We ran harmonic transition-state theory on r²SCAN+rVV10//rev-vdW-DF2 on the reaction Ru(C6H6)(chd)* → Ru(chd)* + C6H6* on Ru(10-15) precovered with 11.8 H per nm² (1.69 nm² cell, chd: 1,3-cyclohexadiene) (remark: the same calculation in rev-vdW-DF2 missed its lab check on clean surfaces' barriers; may be too fast, as any rise to the separated fragments isn't counted) and found that its log10 of the reaction probability per collision from the gas (300 °C, if the layer doesn't block it) is 0.0.
We ran HISS on Pb on Zr's site in monoclinic ZrO2 [P21/c] (net spin 1 μB at charge -1 and 0 μB at charge -2) (remark: one charge is never the lowest (negative U)) and found that its mass-weighted displacement ΔQ between the charge states (-1/-2) is 1.71 amu^½ Å and its largest displacement of an atom between the charge states (-1/-2) is 0.16 Å.
When a Zn atom (bonded to 4 O; 3.75 Å from the defect) at an O vacancy (charge 0; the missing O was bonded to 1 Ga and 3 Zn; nearest metals Zn at 1.4 Å, Zn at 1.8 Å, Zn at 1.8 Å, Ga at 3.2 Å and Zn at 3.2 Å) in amorphous Ga-Zn oxide (Ga:Zn = 1:2) is calculated with r²SCAN (remark: such values missed their lab check; a learned potential made the glass; includes a lasting rearrangement of the glass), the quadrupole coupling C_Q of ⁶⁷Zn is 33.7 MHz and the field-gradient asymmetry η is 0.32.
We ran RPBE on r²SCAN geometries on the recoil ejection of MoCl from the surface of initially clean Mo(110) with 7.2 Cl atoms added per nm² (whole-group outward normal kick of MoCl (shared ligands counted), surface bonds 10 Mo-Mo + 1 Mo-Cl + 2 Cl-Mo, Mo depth 1.90 Å below the highest atom, 0.84 nm² cell at 0 K) (remark: the same calculation in r2SCAN missed its lab check on differences between elements' cohesive energies) and found that its frozen-atom removal energy (to take neutral MoCl far away with every atom frozen) is 7.27 eV.
When GaN (wurtzite), Ca content 16.7% and Nb content 8.33% of cation sites (no applied stress, one quasirandom Ga36Ca8Nb4N48 supercell, single-domain homogeneous reversal by way of the h-BN-type structure) is calculated with r²SCAN (remark: not checked against measurements), the switching barrier is 331.1 meV per formula unit, the energy of the reversed state relative to the start, with the dopants left in place is 16.7 meV per formula unit and the spontaneous polarization (half the charge switched along c) is 122.4 μC/cm².
We ran rev-vdW-DF2 on SiHCl3 adsorbed on Co/Si-terminated CoSi(100) precovered with 1.9 (EtCp) per nm² (1.56 nm² cell) (remark: this method missed its lab check on clean surfaces; it may split as it lands) and found that its adsorption energy (negative if bound) is -0.60 eV.
We ran r²SCAN+rVV10 on the reaction C(CH3)3* → H* + CH2C(CH3)2(g) (β-hydride elimination; the group's β H atom goes to a surface Ga atom that is two bonds from its site) at the two atoms of one dimer (Ga-C(CH3)3 and bare As) on otherwise bare GaAs(001)-c(4×4)α surface (at the center dimer of a dimer block, 1.28 nm² supercell) and found that its zero-point correction to the activation barrier is -0.16 eV and its zero-point correction to the reaction energy (to the separated products) is -0.17 eV.
When a substitutional Cd impurity at the In site adjacent to antisite P on the In sublattice (CdIn–PIn) in InP (charge -1, C1 symmetry, local vibrational mode: the 10th highest of 10, in a phonon gap) is calculated with r²SCAN, the angle of the motion from a ⟨111⟩ direction (for the defect's P) is 18 degrees.
When an O atom (bonded to 1 Si at 1.54 Å and 1 Ga at 1.85 Å with an angle of 155°; 2.6 Å from the defect's centre; 1.0 Å into the amorphous SiO2 from the interface at the Ga face (0001) of GaN) at an O vacancy (charge +2; 0.7 Å into the amorphous SiO2 from the interface at the Ga face (0001) of GaN) in a stack of GaN/SiO2 heterostructure formed on the polar surfaces of GaN is calculated with HSE06 ΔSCF (remark: atoms' shifts narrowly missed their lab check; one small model of the interface), the core-level O 1s binding-energy shift (relative to the mean line inside the amorphous SiO2 without the defect) is 0.95 eV.
We ran PBEsol on Mg diffusion along the coincidence interface of Cu(111) with O-terminated α-quartz SiO2(0001) (matched at 4:1 surface cells, rotated by 0°, SiO2 strained by 2.8% and 2.8%) (remark: the same calculation in r2SCAN missed its lab check; an idealized interface; the defect probably lies lower away from the interface) and found that its activation energy including any defect formation (along [-101]) is 1.89 eV.
When WCl6 adsorbed on the Si-terminated (112) surface of tetragonal WSi2 precovered with Si at 14.5 nm⁻² (surface cell area 1.24 nm²) is calculated with RPBE//rev-vdW-DF2 (remark: the same calculation in rev-vdW-DF2 missed its lab check on clean surfaces; the layer rearranges into a lower form than its reference; an adsorbed state may be short-lived; the search may have missed a lower arrangement of the layer), the adsorption energy (negative if bound) is -1.16 eV and the change in adsorption energy from the clean surface (positive if weaker) is 0.13 eV.
When H interstitial near the Si(001) interface with HfO2 (0.6 Å into amorphous HfO2 from interface 2 (lower Si(001)/HfO2 interface), bonded to 1 O at charge +1 and to 1 Si at charge -1) is calculated with HSE06 (remark: one site in one model; one charge is only metastable; this method missed its lab check; includes rebonding), the vertical level above valence band of Si (charge 0 to -1) is 0.37 eV, the relaxation energy after the vertical transition (charge 0 to -1) is 0.45 eV and the mass-weighted displacement ΔQ between the charge states (0/-1) is 3.8 amu^½ Å.
When a C atom (in C5H7O2; bonded to O and 2 C, and to C of the surface) of reacted acetylacetone (enol) (split into C5H7O2 (on C) and H (on C)) on clean diamond(100)-(2×1) surface with symmetric dimers (surface coverage 0.99 nm⁻²) is calculated with r²SCAN on r²SCAN+rVV10 geometries (remark: other products may be lower), the Bader charge of C (ground state) is 0.46 e, the Bader charge of C (with the core hole, counting its charge) is -0.52 e and the adsorbate's gain of Bader electrons with the core hole (which overstates the charge transfer) is 0.69.
When an In atom (bonded to 6 O; 3.93 Å from the defect) at an O vacancy holding one H (charge -1; as H on metal; the missing O was bonded to 2 In, 1 Ga and 1 Zn; nearest metals In at 1.7 Å, Zn at 2.2 Å, Ga at 2.3 Å, In at 3.1 Å and Ga at 3.4 Å) in amorphous indium gallium zinc oxide with an atomic ratio of In:Ga:Zn = 2:3:1 is calculated with HSE06 on r²SCAN geometries (remark: such values missed their lab check, which had only other elements; a learned potential made the glass; it may ionize in a larger cell; metals trap two of the electrons, and in HSE06 such forms are almost never as stable as charge +1), the quadrupole coupling C_Q of ¹¹⁵In is 175 MHz.
We ran r²SCAN on interstitial O diffusion in NbB2 [P6/mmm] (remark: not checked against measurements; the real crystal is probably full of vacancies, unlike this ideal one) and found that its migration barrier for diffusion in three dimensions (without zero-point energy) is 1.35 eV and its migration barrier for diffusion in three dimensions (with zero-point energy) is 1.30 eV.
When an O vacancy near the interface of SiO2 on Si(111) (4.5 Å into the amorphous SiO2 from interface 1, at a site bonded to 2 Si, Fermi level at the VBM of Si, against O2 molecules) is calculated with HSE06 (remark: one site in one model; not checked against measurements), the formation energy (charge +2) is 7.80 eV, the formation energy (charge +1) is 7.20 eV and the formation energy (charge 0) is 5.34 eV.
When a substitutional C impurity at the Al site adjacent to a substitutional La impurity at the Al site (CAl–LaAl) in corundum (Al2O3) (charge 0, spin 1/2, about C1 symmetry, nucleus: Al with 6 O at 1.76 to 2.05 Å, 2.44 Å from the atom with the most spin) is calculated with DD-PBE0 on HSE06 geometries, the quadrupole coupling eQVzz/h of ²⁷Al is -8.41 MHz and the net spin on the atom (in its Voronoi cell) is 0.003 electrons.
We ran binary-encounter-Bethe (BEB) theory on G0W0 levels//ωB97X-D3(BJ) on gaseous SiH2(PMe3) (name: dihydrido(trimethylphosphine)silicon) (remark: not checked against measurements) and found that its total electron-impact ionization cross section at 50 eV is 18.3 Å², its total electron-impact ionization cross section at 70 eV is 18.5 Å², its total electron-impact ionization cross section at 100 eV is 17.3 Å², its total electron-impact ionization cross section at 200 eV is 13.0 Å², its total electron-impact ionization cross section at 500 eV is 7.30 Å² and its total electron-impact ionization cross section at 1000 eV is 4.35 Å².
When a single Mg adatom on Hf(0001) is calculated with transition-state theory on r²SCAN+rVV10 with PBEsol's prefactor (remark: this method missed its lab check on barriers; the slab's magnetism may be an artefact; only a scale, as the barrier is under 3 kT), the rate per path of hopping in the easiest direction (400 °C) is 2.1e+11 s⁻¹.
When a substitutional Sc impurity at the Al site adjacent to the N vacancy (ScAl–VN) in AlN (charge 0, spin 1/2, about Cs symmetry, nucleus: Al with 4 N at 1.87 to 1.90 Å, 5.35 Å from the atom with the most spin, mean of 2 alike) is calculated with PBEsol on HSE06 geometries (remark: the isotropic part lacks core polarization), the isotropic ²⁷Al hyperfine coupling a is 25.8 MHz and the axial ²⁷Al hyperfine coupling b (A∥ = a + 2b) is 1.64 MHz.
We ran HSE06 on Nb on Hf's site next to Sn on Hf's site in monoclinic HfO2 [P21/c] (charge 0, spin 1/2, about C1 symmetry, nucleus: Hf with 7 O at 2.05 to 2.26 Å, 4.04 Å from the atom with the most spin) and found that its net spin on the atom (in its Voronoi cell) is 0.003 electrons and its net d spin on the atom (in its PAW sphere) is 0.003 electrons.
We ran r²SCAN on an In atom (bonded to 6 O; 3.83 Å from the defect) at interstitial H (charge -1; as a hydroxyl; nearest metals In at 2.4 Å, In at 2.5 Å, Zn at 2.6 Å, In at 2.7 Å and In at 2.8 Å) in amorphous In-Zn oxide (In:Zn = 2:1) (remark: such values missed their lab check, which had only other elements; a learned potential made the glass; it may ionize in a larger cell; metals trap two of the electrons, and in HSE06 such forms are almost never as stable as charge +1; includes a lasting rearrangement of the glass; the sign means little, as η is near 1) and found that its quadrupole coupling C_Q of ¹¹⁵In is -91 MHz and its field-gradient asymmetry η is 0.95.
When an In atom (bonded to 6 O at 2.12 to 2.36 Å) (the higher in coupling of 2 such) in non-crystalline In-Ga oxide of metal composition In:Ga = 2:1 (melt-quench model no. 3, without defects) is calculated with r²SCAN (remark: such values missed their lab check, which had only other elements; a learned potential made the glass), the quadrupole coupling C_Q of ¹¹⁵In is 181 MHz and the field-gradient asymmetry η is 0.24.
When HF-mediated Si–Ge bond scission in the SiGe model cluster SiH(GeH3)F-GeH3 in water (associative attack at 1 molar etchant, with 3 more water molecules included explicitly) is calculated with LC-ωPBE-D3(BJ)/SMD//B3LYP-D4 (remark: this method missed its lab check), the Gibbs energy of the first intermediate relative to the separated reactants (adduct, 25 °C) is 30.3 kJ/mol.